First-principles data

rock-salt cadmium sulfide, [001] axis strained by +4.5%, remaining dimensions unchanged by TASK => calculated E$_{gap}$ 1.1 eV; vs experiment: unstrained CdS (hexagonal, P63mc): band gap = 2.42 eV
tetragonal CuIr$_{2}$W (space group I4/mmm, No. 139) by HISS => V/N 14 Å³/atom
trigonal Nb$_{2}$Se$_{4}$Te$_{2}$Zr (space group P3m1, No. 156) by r²SCAN+D3(BJ) => density of states within about 0.2 eV of the Fermi energy 0.590 states/eV per atom
MgZnO2 (space group P-4m2), +2% uniaxial strain along [001], other dimensions held by r2SCAN => mean nearest-neighbour (NN) spacing 1.980 angstrom, minimum first-shell coordination distance d$_{min}$ of Mg 1.975 angstrom, first-shell Mg bond distance (max.) 1.975 angstrom
tetragonal lithium aluminum disulfide (space group P-4m2, No. 115) by LDA => lowest zone-centre optic mode frequency (negative when imaginary) 132.3 cm⁻¹
Mg3Zn2S5 (space group R3m) by r2SCAN => calculated E$_{g}$^dir 3.056 eV
orthorhombic CoNiPt (space group Imm2, No. 44) by PBEsol => a 2.617 angstrom, lattice parameter b 3.579 angstrom, unit-cell edge length c 7.762 angstrom, density 14.28 g/cm3, mean nearest-neighbour (NN) spacing 2.533 angstrom
Na2LaScTe4 (space group P2/m) by r2SCAN (remark: doubtful) => conduction-band effective mass 0.62 m_0
NbW2Mo5 (space group I4/mmm) by r²SCAN+SOC => formation energy -0.1 eV per atom
TaV2N3 (space group P63mc) by MACE-MPA-0 (machine-learned potential) (remark: doubtful: it relaxed to a cell whose proportions differ from the given one's by over 8%; without LO-TO splitting) => highest phonon wavenumber at q = 0 (without LO–TO splitting) 465 cm⁻¹
HfZr2Se3Te3 (space group P3m1), at 1.5 GPa by r²SCAN+D3(BJ) => a 3.816 angstrom, unit-cell edge length c 19.08 angstrom, density 6.766 g/cm3, mean nearest-neighbour (NN) spacing 2.763 angstrom, minimum first-shell coordination distance d$_{min}$ of Hf 2.677 angstrom, first-shell Hf bond distance (max.) 2.679 angstrom
monoclinic O$_{5}$SrTeZn (space group C2/c, No. 15) by PBEsol => calculated E$_{g}$^dir 1.785 eV